We ran r2SCAN with half a core hole on an O atom (neighbours Ga at 1.80 Å (which has 4 O), Ga at 1.85 Å (4 O), In at 2.39 Å (6 O)) in amorphous indium-gallium oxide (1:2 In:Ga) (undefected host, quenched structure no. 6, broadening width 1 eV, energies corrected to reproduce the experimental peak in ZnO) (remark: not checked against measurements; a learned potential made the glass) and found that its peak cross-section of the O K-edge absorption (1st of 4 peaks) is 1.37 Mb, its peak cross-section of the O K-edge absorption (2nd of 4 peaks) is 0.85 Mb, its peak cross-section of the O K-edge absorption (3rd of 4 peaks) is 0.78 Mb and its peak cross-section of the O K-edge absorption (4th of 4 peaks) is 0.40 Mb.